Within PBEsol+SOC, the (100) surface of TiAgAl2 (space group I-4m2) (3.9 Å film) is found to have a calculated band gap of 0.00 eV. Ti3Ag3Au (space group Cmcm) was studied in MACE-MPA-0 (machine-learned potential), where its bulk modulus equals 117 GPa. ZrGeSSe3 (space group Cmc21) was studied in vdW-DF3-opt1, where its calculated band gap equals 0.66 eV. IrPt2 (space group P-3m1) was studied in MS0, where its density of states within about 0.2 eV of the Fermi level equals 1.451 states/eV per atom and its mean Fermi velocity equals 4.062 10⁵ m/s. Within DFT-LDA, PdAl2 (space group Pnma) is found to have a density of states within about 0.4 eV of the Fermi level of 0.249 states/eV per atom. The (11-20) surface of ScCuIn (space group P63/mmc) (6.7 Å film) was studied in r²SCAN+SOC (remark: doubtful: it includes the strain energy of another functional's geometry), where its surface energy equals 1.48 J/m2. Pd6CuAg3Sb2 (space group Cm) was studied in HSE06 hybrid DFT (remark: doubtful: it relaxed to a cell whose proportions differ from the given one's by over 8%), where its calculated band gap equals 0.00 eV. Experimentally, GaS (phase not stated) has a smallest direct gap of 3.05 eV (single crystal, 77 K). GaS (space group C2/m) was studied in GLLB-SC, where its calculated smallest direct gap equals 3.131 eV. Sc8TaSbS4 (space group Amm2) was studied in rev-vdW-DF2, where its density of states within about 0.4 eV of the Fermi level equals 0.787 states/eV per atom. Within GAM, a neutral Sn interstitial in ordered Sn0.6Ge0.4 (space group I-4m2) (30-atom simulation cell) is found to have a density of states within about 0.4 eV of the Fermi level of 0.131 states/eV per atom. Within DFT (PBEsol), a Zr4ZnSb(101) slab (space group P4/mcc) (4.3 Å thin film) is found to have a work function of 3.89 eV. MnFeAl (space group P4/nmm) was studied in DFT (PBEsol), where its density of states within about 0.4 eV of the Fermi level equals 1.031 states/eV per atom, its spin polarisation near the Fermi level equals 23.72 %, its shear modulus (Hill average) equals 110.2 GPa, its Young's modulus (Hill average) equals 273.0 GPa, its elastic constant C11 equals 283.4 GPa and its elastic constant C12 equals 83.02 GPa. Pt2Fe3Si2 (space group C2/m) was studied in DFT (PBEsol), where its bulk modulus equals 207 GPa. Within HSE06 hybrid DFT, a PdAuIn4(101) slab (space group P4/mmm) (3.7 Å thin film) (remark: doubtful) is found to have a density of states within about 0.2 eV of the Fermi level of 0.436 states/eV per atom. Within HSE06 hybrid DFT, HfNbC (space group Cm) is found to have a formation energy of -0.67 eV/atom. Within r2SCAN meta-GGA, Re substituting for W (site 1 of 2) in TaW4Si10 (space group I4/mmm) (25% Re) is found to have a lattice constant a of 3.218 Å, a lattice constant c of 39.18 Å, a mean distance from the doped site to its 10 nearest neighbours of 2.614 Å and a change in volume per atom of -0.650 %.